Q: What does transition-state theory on optB88-vdW//r2SCAN+rVV10 give for the reaction O-H* + HfCp(NMe2)3 → O-Hf(C5H5)(NMe2)2* + HNMe2 (HfCp(NMe2)3 = (cyclopentadienyl)tris(dimethylamido)hafnium) at a full inhibitor layer of benzotriazole (bound by benzotriazole + OH* → C6H4N3* + H2O; 2.1 per nm²), less one molecule per cell, on amorphous SiO₂ with 4.1 OH per 100 Å² of surface (in-plane cell area 1.45 nm², pressure of the gas 10 Pa) (remark: not checked against measurements; from a constrained structure, not a true saddle; one patch of a glass that a learned potential made; the reference layer relaxed to a lower form; the slab has a lower form; with estimated vibrations)?
A: The log10 of the site-normalised net rate (s⁻¹) at 150 °C, parallel reactions not considered is 4.1, the log10 of the site-normalised net rate (s⁻¹) at 250 °C, parallel reactions not considered is 4.0 and the log10 of the site-normalised net rate (s⁻¹) at 350 °C, parallel reactions not considered is 3.5.

Task: estimate the transition-state theory on r2SCAN+rVV10 result for the reaction C7H5O2* + H* → C6H6 + CO2* at a full inhibitor layer of benzoic acid (bound by PhCOOH + NH2* → C7H5O2* + NH3; 4.3 per nm²) on amorphous Si3N4 with 4.3 NH2 and 4.3 NH per nm² (1.16 nm² cell) (remark: this method missed its lab check on layers' densities and losses; its edge-sharing tetrahedra may be unusually reactive; one patch of a glass that a learned potential made; the loss may only thin the layer; the slab has a lower form; with estimated vibrations).
Answer: log10 of the site-normalised net rate (s⁻¹) at 150 °C, parallel reactions not considered -31.5, log10 of the site-normalised net rate (s⁻¹) at 250 °C, parallel reactions not considered -22.9, log10 of the site-normalised net rate (s⁻¹) at 350 °C, parallel reactions not considered -17.0 and log10 of the site-normalised net rate (s⁻¹) at 450 °C, parallel reactions not considered -12.7

Q: What does transition-state theory on optB88-vdW//r2SCAN+rVV10 give for the reaction [C5H4N]* + Mo(CO)6 → [C5H4N]Mo(CO)5* + CO at a full inhibitor layer of pyridine (bound by pyridine → C5H4N* + ½ H2; 4.7 per nm²), less one molecule per cell, on bare W(110) slab (in-plane cell area 1.48 nm², pressure of the gas 10 Pa) (remark: not checked against measurements; from a constrained structure, not a true saddle; other bonds change too; the top may be a constrained point on the way into the layer; with estimated vibrations)?
A: The log10 of the site-normalised net rate (s⁻¹) at 150 °C, parallel reactions not considered is -12.2, the log10 of the site-normalised net rate (s⁻¹) at 250 °C, parallel reactions not considered is -10.3 and the log10 of the site-normalised net rate (s⁻¹) at 350 °C, parallel reactions not considered is -9.0.

Q: What does transition-state theory on rev-vdW-DF2//r2SCAN+rVV10 give for the reaction O-H* + HfCpCl3 → O-HfCl3* + CpH (HfCpCl3 = trichloro(cyclopentadienyl)hafnium) at a full inhibitor layer of (dimethylamino)trimethylsilane (bound by SiMe3(NMe2) + H* → SiC3H9* + C2H7N; 2.5 per nm²), less one molecule per cell, on amorphous HfO₂ with 6.7 OH per 100 Å² of surface (in-plane cell area 1.19 nm², pressure of the gas 10 Pa) (remark: not checked against measurements; one patch of a glass that a learned potential made; with estimated vibrations)?
A: The log10 of the site-normalised net rate (s⁻¹) at 150 °C, parallel reactions not considered is -3.0, the log10 of the site-normalised net rate (s⁻¹) at 250 °C, parallel reactions not considered is -3.0 and the log10 of the site-normalised net rate (s⁻¹) at 350 °C, parallel reactions not considered is -3.0.

Task: estimate the transition-state theory on r2SCAN+rVV10 result for the reaction [C6H17N2Si]* + Mo(C6H6)2 → [C6H17N2Si]Mo(C6H6)* + C6H6 at a full inhibitor layer of bis(dimethylamino)dimethylsilane (bound by SiMe2(NMe2)2 → SiC6H17N2* + ½ H2; 2.0 per nm²) on bare Mo(110) slab (in-plane cell area 1.54 nm², pressure of the gas 10 Pa) (remark: not checked against measurements; a spectator ligand has slipped on or left its metal; a structure isn't fully relaxed; from a constrained structure, not a true saddle; with estimated vibrations).
Answer: log10 of the site-normalised net rate (s⁻¹) at 150 °C, parallel reactions not considered -23.7, log10 of the site-normalised net rate (s⁻¹) at 250 °C, parallel reactions not considered -18.6 and log10 of the site-normalised net rate (s⁻¹) at 350 °C, parallel reactions not considered -15.3

Task: estimate the transition-state theory on HSE06-D3(BJ)//r2SCAN+rVV10 result for the reaction [C6H13S]* + Mo(CO)6 → [C6H13S]Mo(CO)5* + CO at a full inhibitor layer of hexanethiol (bound by HexSH + OH* → C6H13S* + H2O; 4.5 per nm²), less one molecule per cell, on amorphous Al₂O₃ with 7.2 OH per 100 Å² of surface (in-plane cell area 1.11 nm², pressure of the gas 10 Pa) (remark: not checked against measurements; one patch of a glass that a learned potential made; the slab has a lower form; with estimated vibrations).
Answer: log10 of the site-normalised net rate (s⁻¹) at 150 °C, parallel reactions not considered -24.2, log10 of the site-normalised net rate (s⁻¹) at 250 °C, parallel reactions not considered -19.7 and log10 of the site-normalised net rate (s⁻¹) at 350 °C, parallel reactions not considered -16.5

Q: What does transition-state theory on r2SCAN+rVV10 give for the reaction MoCl5 → MoCl4* + Cl* at a full inhibitor layer of pyridine (bound by pyridine → C5H4N* + ½ H2; 4.5 per nm²) on clean (100) surface of TiN (in-plane cell area 1.78 nm², pressure of the gas 10 Pa) (remark: not checked against measurements; each molecule is taken to wait as the bound ion; from a constrained structure, not a true saddle; its electronic state is in doubt; the adsorbed precursor is ionized, so this holds only at about one per cell; the product can fall back, so it assumes a further step that takes 1 s; the top may be a constrained point on the way into the layer; with estimated vibrations)?
A: The log10 of the site-normalised net rate (s⁻¹) at 250 °C, parallel reactions not considered is 2.7, the log10 of the site-normalised net rate (s⁻¹) at 400 °C, parallel reactions not considered is 1.7 and the log10 of the site-normalised net rate (s⁻¹) at 550 °C, parallel reactions not considered is 1.1.

Q: What does transition-state theory on rev-vdW-DF2//r2SCAN+rVV10 give for the reaction RuO4 → RuO3* + O* at a full inhibitor layer of aniline (bound by aniline → C6H6N* + ½ H2; 1.9 per nm²), less one molecule per cell, on bare Ru(0001) slab (in-plane cell area 1.57 nm², pressure of the gas 10 Pa) (remark: not checked against measurements; an unconfirmed saddle; its electronic state is in doubt; with estimated vibrations)?
A: The log10 of the site-normalised net rate (s⁻¹) at 150 °C, parallel reactions not considered is 4.3, the log10 of the site-normalised net rate (s⁻¹) at 250 °C, parallel reactions not considered is 4.3 and the log10 of the site-normalised net rate (s⁻¹) at 350 °C, parallel reactions not considered is 4.2.

Q: What does transition-state theory on optB88-vdW//r2SCAN+rVV10 give for the reaction [CH3S]* + Ru(tmm)(CO)3 → [CH3S]Ru(tmm)(CO)2* + CO (Ru(tmm)(CO)3 = tricarbonyl(trimethylenemethane)ruthenium) at a full inhibitor layer of methanethiol (bound by MeSH → CH3S* + ½ H2; 6.1 per nm²), less one molecule per cell, on bare Cu(111) slab (in-plane cell area 1.48 nm², pressure of the gas 10 Pa) (remark: not checked against measurements; an unconfirmed saddle; the separated products may be too high; with estimated vibrations)?
A: The log10 of the site-normalised net rate (s⁻¹) at 150 °C, parallel reactions not considered is -11.3, the log10 of the site-normalised net rate (s⁻¹) at 250 °C, parallel reactions not considered is -9.3 and the log10 of the site-normalised net rate (s⁻¹) at 350 °C, parallel reactions not considered is -7.9.

Q: What does transition-state theory on rev-vdW-DF2//r2SCAN+rVV10 give for the reaction O-[C3H9Si]* + Ru(EtCp)2 → O-Ru(EtCp)* + [C3H9Si]EtCp (Ru(EtCp)2 = bis(ethylcyclopentadienyl)ruthenium) at a full inhibitor layer of (dimethylamino)trimethylsilane (bound by SiMe3(NMe2) + H* → SiC3H9* + C2H7N; 2.7 per nm²) on model native oxide of W: a-WO₃, 4.1 OH nm⁻² (in-plane cell area 1.46 nm², pressure of the gas 10 Pa) (remark: not checked against measurements; from a constrained structure, not a true saddle; one patch of a glass that a learned potential made; the final products' energy is unknown; with estimated vibrations)?
A: The log10 of the site-normalised net rate (s⁻¹) at 150 °C, parallel reactions not considered is -54.7, the log10 of the site-normalised net rate (s⁻¹) at 250 °C, parallel reactions not considered is -44.5 and the log10 of the site-normalised net rate (s⁻¹) at 350 °C, parallel reactions not considered is -37.5.

Q: What does transition-state theory on ωB97M-V//r2SCAN+rVV10 give for the reaction N-H* + HfCp2Cl2 → N-Hf(C5H5)Cl2* + CpH (with that N pulled off the surface, so that the unit has no bond to the surface; HfCp2Cl2 = dichlorobis(cyclopentadienyl)hafnium) on AlN(0001) with 0.75 ML NH₂ + 0.25 ML NH₃ on the surface Al atoms (in-plane cell area 1.00 nm², pressure of the gas 10 Pa) (remark: r2SCAN+rVV10 missed its lab check on sticking probabilities; a higher saddle may lie on the way; a lower path may exist; a product has no bond to the surface, and might desorb; the polar slab has an unscreened field; with estimated vibrations)?
A: The log10 of the site-normalised net rate (s⁻¹) at 150 °C, parallel reactions not considered is -29.2, the log10 of the site-normalised net rate (s⁻¹) at 250 °C, parallel reactions not considered is -23.9, the log10 of the site-normalised net rate (s⁻¹) at 350 °C, parallel reactions not considered is -20.2 and the log10 of the site-normalised net rate (s⁻¹) at 450 °C, parallel reactions not considered is -17.6.

Q: What does transition-state theory on optB88-vdW//r2SCAN+rVV10 give for the reaction O-H* + Ru(EtCp)2 → O-Ru(EtCp)* + EtCpH (Ru(EtCp)2 = bis(ethylcyclopentadienyl)ruthenium) at a full inhibitor layer of acetylacetone (enol) (bound by Hacac + OH* → C5H7O2* + H2O; 3.1 per nm²), less one molecule per cell, on amorphous Ta2O5 with 4.7 OH per nm² (1.27 nm² cell, gas at 10 Pa) (remark: not checked against measurements; a lower path may exist; one patch of a glass that a learned potential made; the slab has a lower form; with estimated vibrations)?
A: The log10 of the site-normalised net rate (s⁻¹) at 150 °C, parallel reactions not considered is -15.3, the log10 of the site-normalised net rate (s⁻¹) at 250 °C, parallel reactions not considered is -12.0 and the log10 of the site-normalised net rate (s⁻¹) at 350 °C, parallel reactions not considered is -10.5.